Calculated properties

| crystal | symmetry | case | functional | remark | ΔEf [eV] |
|---|---|---|---|---|---|
| Al5HfNi | P4/mmm | neutral vacancy on the Ni sublattice (V_Ni), relative to the pure elements, supercell of 28 atoms | hybrid DFT (HSE06) | doubtful: it includes the strain energy of another functional's geometry | 2.33 |
| Ga3V5 | I-4m2 | neutral H in an interstitial position (H_i), supercell of 32 atoms, under vanadium-rich conditions | WC | doubtful: it includes the strain energy of another functional's geometry | 0.12 |
| CrPd6Sn | P4/mmm | neutral vacancy on the Sn sublattice (V_Sn), relative to the pure elements, supercell of 32 atoms | DFT (PBEsol) | - | 3.40 |
| Si5C3 | I-42m | neutral Si interstitial, 32-atom cell, C-rich | DFT-LDA | doubtful: it includes the strain energy of another functional's geometry | 4.54 |
| ordered Hg0.375Zn0.625S0.625Se0.375 | P3m1 | neutral vacancy on the Hg sublattice (V_Hg) (site 3 of 3), relative to the pure elements, supercell of 48 atoms | r²SCAN+D4 | - | 1.14 |
| As2Ga6PSb3 | Cm | neutral vacancy on the Sb sublattice (V_Sb) (site 2 of 3), relative to the pure elements, supercell of 36 atoms | r²SCAN+rVV10 | doubtful: it includes the strain energy of another functional's geometry | 2.91 |
| BiCuPd6 | P4/mmm | neutral Pd-on-Bi antisite (Pd_Bi), relative to the pure elements, supercell of 32 atoms | PET-MAD-S 1.6 (machine-learned potential) | - | 1.03 |
| AlPd12Sc3 | P4/mmm | neutral Al-on-Pd antisite (Al_Pd) (site 1 of 5), relative to the pure elements, supercell of 32 atoms | MACE-MPA-0 (machine-learned potential) | - | -0.28 |
| InMgSc2 | Pmmm | neutral vacancy on the In sublattice (V_In), relative to the pure elements, supercell of 32 atoms | TM | doubtful: it includes the strain energy of another functional's geometry | 2.76 |
| B4Ir3Pu2Rh3 | P6/mmm | neutral Ir-on-Rh antisite (Ir_Rh), relative to the pure elements, supercell of 24 atoms | MACE-MPA-0 (machine-learned potential) | - | 0.03 |
| F3Rh | Fd-3m | neutral vacancy on the Rh sublattice (V_Rh), supercell of 32 atoms, under fluorine-rich conditions | DFT-LDA | doubtful: it includes the strain energy of another functional's geometry | -3.04 |
| Al3GaIn2Sb6 | P-4m2 | neutral Al self-interstitial (Al_i), relative to the pure elements, supercell of 24 atoms | WC | doubtful: it includes the strain energy of another functional's geometry | 1.98 |
| FeMg2O4 | Fddd | neutral Fe-on-Mg antisite (Fe_Mg), relative to the pure elements, supercell of 28 atoms | hybrid DFT (HSE06) | doubtful: it includes the strain energy of another functional's geometry | -1.52 |
| Zr4CO | Pnc2 | neutral Zr interstitial, 24-atom cell, from the pure elements | SevenNet-l3i5 (machine-learned potential) | - | 4.06 |
| BiInMg14 | P-6m2 | neutral He in an interstitial position (He_i), relative to the pure elements, supercell of 48 atoms | r²SCAN+SOC | doubtful: it includes the strain energy of another functional's geometry | 1.80 |
| Ag6O8Te | R-3 | neutral Ag self-interstitial (Ag_i), relative to the pure elements, supercell of 30 atoms | MACE-MPA-0 (machine-learned potential) | - | 0.79 |
| Al3MnV12 | Pmmm | neutral vacancy on the Al sublattice (v_Al) (site 2 of 2), relative to the pure elements, supercell of 32 atoms | MACE-MPA-0 (machine-learned potential) | - | 3.21 |
| Ir4Mg3Zr | P4/mmm | neutral vacancy on the Zr sublattice (V_Zr), relative to the pure elements, supercell of 32 atoms | hybrid DFT (HSE06) | doubtful: it includes the strain energy of another functional's geometry | 7.02 |
| Ga6NbTi | P4/mmm | neutral Ti-on-Ga antisite (Ti_Ga) (next to 8 Ga and 4 Ti), relative to the pure elements, supercell of 32 atoms | DFT (r2SCAN) | - | 0.22 |
| BaAlSnH | P3m1 | neutral H vacancy, 36-atom cell, from the pure elements | MACE-MPA-0 (machine-learned potential) | - | 0.66 |
| AlMgPt6 | P4/mmm | neutral Pt-on-Al antisite (Pt_Al), relative to the pure elements, supercell of 32 atoms | DFT (r2SCAN) | - | 3.30 |
| ordered GaTe0.375Se0.125S0.5 | P1 | neutral Te self-interstitial (Te_i), relative to the pure elements, supercell of 32 atoms | rVV10 | - | 1.97 |
| Al2B2Fe2Pd | Cmmm | neutral Fe-on-Al antisite (Fe_Al), relative to the pure elements, supercell of 35 atoms | DFT (PBEsol) | - | 1.04 |
| AlNb2 | I4/mcm | neutral vacancy on the Nb sublattice (V_Nb), supercell of 24 atoms, under niobium-rich conditions | DFT (PBEsol) | - | 3.01 |